| formula | symmetry | system | theory | result |
|---|---|---|---|---|
| Zr₄SnSe₅Te₅ | P3m1 | - | r2SCAN meta-GGA | D(E) averaged from about 0.4 eV below to about 0.4 eV above E_F 0.202 states/eV per atom |
| L11 PtCu | - | In incorporated on the Pt sublattice, 1 out of 16 | r²SCAN+rVV10 | D(E) averaged from about 0.4 eV below to about 0.4 eV above E_F 0.461 states/eV per atom |
| TiPd12Sn3 | P4/mmm | - | r2SCAN meta-GGA | D(E) averaged from about 0.4 eV below to about 0.4 eV above E_F 0.285 states/eV per atom |
| TaNbRu4Co2 | Pmm2 | neutral Co-on-Ta antisite, 32-atom cell | r2SCAN meta-GGA | D(E) averaged from about 0.4 eV below to about 0.4 eV above E_F 0.949 states/eV per atom; spin polarization near E_F -18.68 %; M_tot per cell 15.94 μB; maximum local spin moment 2.003 μB |
| La2Pd5Zn2 | P4/mmm | neutral La vacancy (16-fold site), 36-atom cell | r2SCAN meta-GGA | D(E) averaged from about 0.4 eV below to about 0.4 eV above E_F 0.354 states/eV per atom |
| Zr₂PtNi | Pmn2₁ | - | optB86b-vdW | D(E) averaged from about 0.4 eV below to about 0.4 eV above E_F 0.837 states/eV per atom |
| Pt₅GaBi | P4/mmm | - | DFT-LDA | D(E) averaged from about 0.4 eV below to about 0.4 eV above E_F 0.431 states/eV per atom |
| Sc3NiAu2 | P-3m1 | Pt substituting for Au (site 3 of 3), 25% Pt | DFT-LDA | D(E) averaged from about 0.4 eV below to about 0.4 eV above E_F 0.777 states/eV per atom |
| Hf12ZrAl3 | P4/mmm | - | rMS-RPBEl | D(E) averaged from about 0.4 eV below to about 0.4 eV above E_F 0.988 states/eV per atom |
| PtNiCu₃ | C2 | Fe incorporated on the Ni sublattice, 1 out of 7 | r²SCAN+rVV10 | D(E) averaged from about 0.4 eV below to about 0.4 eV above E_F 0.708 states/eV per atom; spin polarization near E_F -30.17 %; M_tot per cell 5.672 μB; maximum local spin moment 3.350 μB |
| Nb₂Pt₉Au | P4/mmm | neutral H interstitial defect, 24-atom simulation cell | r2SCAN meta-GGA | D(E) averaged from about 0.4 eV below to about 0.4 eV above E_F 0.396 states/eV per atom |
| MnAl | Pm3̄m | Mg incorporated on the Al sublattice, 1 out of 16 | BEEF-vdW | D(E) averaged from about 0.4 eV below to about 0.4 eV above E_F 0.926 states/eV per atom; spin polarization near E_F -29.65 %; M_tot per cell 42.38 μB; maximum local spin moment 2.743 μB |